First-principles data

zinc-blende AlAs in F-43m, Mn on Al's site, in its lowest form at each charge by r²SCAN (remark: not checked against measurements) -> defect relaxation volume in charge state +1 at EF = E_VBM 1.1 Å³, trace of the relaxation volume tensor for q = +1, EF at the CBM -2.1 Å³, dE_f/dε_∥ ((001) biaxial strain, tension positive, charge state +1, EF = E_VBM) -5 meV/%, lowest slope of formation energy vs. tensile strain among defect orientations, uniaxial stress along [110], charge +1, Fermi level at the valence band maximum -3 meV/%, formation energy change per unit tensile strain under [110] uniaxial stress, highest value over orientations, q = +1, EF at the valence band maximum -3 meV/%
single W adatom on the Nb(110) surface by transition-state theory on RPBE with r2SCAN+rVV10's prefactor (remark: the same calculation in r2SCAN+rVV10 missed its lab check on barriers) -> hop frequency per pathway in the easiest direction at 25 °C 2200 s⁻¹, hop frequency per pathway in the easiest direction at 100 °C 130000 s⁻¹, hop frequency per pathway in the easiest direction at 250 °C 1.4e+07 s⁻¹, hop frequency per pathway in the easiest direction at 400 °C 1.8e+08 s⁻¹
zinc-blende GaAs in F-43m, interstitial As, net spin 1 μB at charge 0 and 0 μB at charge -1, in a metastable form at charge 0 by HSE06 (remark: other motions may carry the capture; such barriers missed their lab check, and real ones can be far lower) -> Marcus barrier for conduction-band electron capture by the 0 charge state 0.01 eV
HfSiO₄ in I4₁/amd, defect pair of nitrogen on the oxygen site and fluorine on the oxygen site, charge -1, spin 1/2, about Cs symmetry, nucleus: Si with 4 O at 1.64 to 1.68 Å and 1 Si at 2.64 Å, 2.64 Å from the atom with the most spin by HSE06 (remark: this charge is never the stable one; the isotropic part lacks core polarization) -> isotropic part of the ²⁹Si hyperfine tensor -38.6 MHz, axial component b of the ²⁹Si hyperfine tensor (A∥ = a + 2b) -11.7 MHz
Ta(CH₃)₃Cl₂ on the CH₃CH(CH₂)CH₃-modified Al₃Ta(110) slab (aluminum termination, initial CH₃CH(CH₂)CH₃ surface density 3.6 per nm²), in-plane cell area 1.4 nm² by optB88-vdW//rev-vdW-DF2 (remark: the same calculation in rev-vdW-DF2 missed its lab check on clean surfaces; it binds differently on the clean surface) -> change in E_ads with respect to the pristine surface (positive = less strongly bound) -0.03 eV
Q³ α-cristobalite SiO₂(101) surface (4.9 SiOH nm⁻²), band of the bend of CH bonded to two C and Ir (mixed with the C-C stretch of CH bonded to two C and Ir; scissor of CH2 bonded to two C; the highest in wavenumber of 8 such; one mode per cell) at the reacting site after the step O-H* + Ir(EtCp)(cod) → O-Ir(cod)* + EtCpH (cod = 1,5-cyclooctadiene), in-plane cell area of 1.6 nm² by rev-vdW-DF2 (remark: not checked against measurements; the product may have lower forms) -> absolute IR intensity A per cell (E-field perpendicular to the surface) 0.1 km/mol
θ-Al₂O₃, defect pair of hydrogen at an interstitial site and magnesium on the aluminum site, charge +1, spin 1/2, on the Al site with 6 O at a mean 1.93 Å, about C1 symmetry, nucleus: O with 3 Al at 1.76 to 1.90 Å, 2.94 Å from the atom with the most spin by HSE06 (remark: HSE06, which gave the structure, may spread the hole too far) -> spin-up minus spin-down p occupation in the atom's PAW sphere 0.036 electrons
product complex for the gas-phase protonolysis reaction GaF₂I + HI → GaFI₂ + HF, spin multiplicity 1 by ωB97X-D3(BJ) -> S − ΣS(free reactants) at 298 K, 1 bar -120.2 J/(mol K), q_Hirshfeld (first reactant fragment) -0.10 e
amorphous mixed oxide of indium, gallium and zinc in the atomic proportions 10:1:1, In atom (bonded to 5 O; to 6 O without the defect; 2.48 Å from the defect) at an O vacancy (charge 0; the missing O was bonded to 4 In; nearest metals In at 1.7 Å, In at 2.0 Å, In at 2.5 Å, In at 2.9 Å and Zn at 3.7 Å) by r²SCAN (remark: such values missed their lab check, which had only other elements; a learned potential made the glass) -> ¹¹⁵In C_Q 315 MHz, EFG tensor asymmetry 0.50
intermediate of the gas-phase ligand exchange Ni(CH2CHCH2)Cp + SiF4 → NiCpF + SiF3CH2CHCH2, S = 0, new bonds formed and old bonds not yet broken by PW6B95-D3(BJ)//ωB97X-D3(BJ) (remark: not checked against measurements) -> 298 K enthalpy referenced to the isolated reactants 58.5 kJ/mol
A-La₂O₃, chromium on the lanthanum site, net magnetization 0 μB (q = +3), 1 μB (q = +2) by r²SCAN (remark: such barriers missed their lab check, and real ones can be far lower) -> Marcus barrier for conduction-band electron capture by the +3 charge state 1.60 eV
monoclinic HfO₂ in P2₁/c, tellurium on the oxygen site, charge +1, spin 1/2, on the O site with 3 Hf at a mean 2.08 Å, about C1 symmetry, nucleus: Te with 2 O at 2.43 to 2.63 Å and 4 Hf at 2.58 to 2.93 Å, part of the defect and with the most spin by r2SCAN on HSE06 geometries (remark: this charge is never the stable one) -> Voronoi spin population of the atom 0.450 electrons
GaSb (F-43m) with Zn on 1.56% of the Ga sites (2.7×10²⁰ cm⁻³), periodic array of neutral dopants, at the undoped r2SCAN+rVV10 lattice, no spin-orbit coupling by TASK on r2SCAN geometries (remark: not checked against measurements) -> scattering potential of the dopant for valence band holes (product of cell volume and r.m.s. matrix element, wave vector change 0.45 Å⁻¹, 0.22 eV from the band edge) 46 eV Å³
gallium zinc oxide (amorphous, 5 Ga per 1 Zn), O atom (bonded to 2 Ga; to 3 Ga without the defect; 1.48 Å from the defect) at interstitial H (charge -1; as a hydroxyl; nearest metals Ga at 2.4 Å, Zn at 2.5 Å, Zn at 2.5 Å, Ga at 2.6 Å and Ga at 2.7 Å) by LAK on r2SCAN geometries (remark: such values missed their lab check; a learned potential made the glass; metals trap two of the electrons; includes a lasting rearrangement of the glass) -> ¹⁷O C_Q -4.38 MHz
wurtzite GaN in P63mc, Mn on Ga's site, charge +2, 2 unpaired electrons, no free-carrier scattering, 1e20 defects/cm³, averaged over directions by PBEsol (partly with r2SCAN force constants) + T-matrix and Boltzmann transport (remark: the same calculation in r2SCAN missed its lab check on dopants that give free carriers; the defect's scattering is probably a little low; leaves out scattering by the defect's spin or reorientation; the change in the bonds probably reaches beyond the atoms calculated; from a small supercell, whose images affect the defect strongly) -> kL (T = 200 K) 239 W/m·K, kL (T = 400 K) 108 W/m·K, kL (T = 600 K) 71.9 W/m·K
MgZnO₂, Pmc2₁ phase, with 6.25% of Zn replaced by Ce (1.3 × 10^21 cm^-3), ordered alloy, periodically repeated neutral dopants, lattice constants fixed at the undoped r2SCAN values, no SOC by r²SCAN (remark: not checked against measurements) -> calculated host bandgap before doping 2.658 eV
orthorhombic (Pca2_1) ZrO₂(001) ferroelectric capacitor with W(110) electrodes at zero bias, 8 cation planes thick, bcc W strained to fit the film, abrupt single-domain model, polarization counted from cubic fluorite, with 1/2 O removed for each outermost cation at its top interface, polarized toward the top interface by PBEsol on r2SCAN+rVV10 geometries (remark: the same calculation in HSE06 missed its lab check) -> Φn (P pointing away from the interface) 1.28 eV, φBn at the interface where P points from the film into the electrode 1.11 eV, depth of the valence-band maximum below the electrode Fermi level (P away from the interface) 2.58 eV, hole Schottky barrier height with polarization pointing toward the interface 2.74 eV
gaseous TaF2Cl2, name: dichlorodifluorotantalum by G0W0@ωB97X-D3(BJ)//ωB97X-D3(BJ) (remark: not checked against measurements) -> ionization energy of occupied level 7, counted from the highest, degenerate levels grouped 14.5 eV, ionization energy of occupied level 8, counted from the highest, degenerate levels grouped 15.7 eV, ionization energy of occupied level 9, counted from the highest, degenerate levels grouped 16.0 eV, ionization energy of occupied level 10, counted from the highest, degenerate levels grouped 16.4 eV, ionization energy of occupied level 11, counted from the highest, degenerate levels grouped 16.5 eV, ionization energy of occupied level 12, counted from the highest, degenerate levels grouped 17.4 eV
6-atom Cu nanocluster on the Si(100)-(2×1) surface whose dimer atoms are each terminated by one Cl, lowest-lying isomer found, unreacted with the support by rev-vdW-DF2 (remark: the same calculation in r2SCAN+rVV10 missed its lab check; an atom lies within the surface; includes the cost of raising sunken adatoms to the surface; a larger cell may hold a lower, longer shape; rests on an intact structure that is metastable against reacting with the surface; a cluster changed between flat and heaped in this method; the flat form isn't level) -> cluster binding energy per atom vs. separated adatoms on the surface (positive = bound) 0.60 eV, adatom detachment energy (one atom, final state an isolated adatom) 0.68 eV
substrate-free ultrathin film of anatase-type TiO₂ (parent space group I41/amd, (101) orientation, 6 cation layers), 2 × 1 lateral supercell, no passivation, Ta_Ti ×1 and N_O ×1 per 39 Å² cell, dopants in the mid-slab layers by LDA on r2SCAN+rVV10 geometries (remark: not checked against measurements) -> solution energy (taking up monoclinic TaON and giving off rutile TiO2) 0.605 eV per Ta, size of the change in the vacuum-level discontinuity caused by doping 0.01 eV
bis(cyclopentadienyl)ruthenium adsorbed on a bare Cu(100) slab, 0.99 intact molecules per nm² by r2SCAN+rVV10 (remark: partly dissociated, with a bond stretched by over 18%) -> deformation energy of the substrate 0.14 eV, adsorbate distortion energy 5.55 eV, E_int between the deformed adsorbate and surface -6.74 eV, nonlocal dispersion contribution to the adsorption energy -0.94 eV
gaseous TaMeCl3, name: trichloro(methyl)tantalum by binary-encounter-Bethe (BEB) theory on G0W0 levels//ωB97X-D3(BJ) (remark: not checked against measurements) -> σ_max (total electron-impact ionization) 18.4 Å², E(σ_max) for electron-impact ionization 68 eV
indium gallium oxide (amorphous, 1 In per 2 Ga), O atom (neighbours Ga at 1.83 Å (which has 4 O), Ga at 1.86 Å (4 O), In at 2.17 Å (5 O); 2.64 Å from the defect) at an O vacancy (charge 0; the missing O was bonded to 2 In and 2 Ga; nearest metals Ga at 1.5 Å, In at 1.8 Å, In at 2.2 Å, Ga at 2.5 Å and Ga at 3.7 Å), 1 eV broadening, energies calibrated against the measured ZnO peak by r2SCAN with a full core hole (remark: not checked against measurements; a learned potential made the glass) -> O K-edge XAS peak cross-section (1st of 2 peaks) 1.04 Mb, O K-edge absorption cross section at the 2nd of 2 peaks 1.18 Mb
diffusion of the interstitial O along the (114)[1-10] symmetric tilt grain boundary in C11b MoSi2 by PBEsol (remark: not checked against measurements) -> segregation energy relative to the same defect in bulk MoSi₂ (negative = favourable) -2.48 eV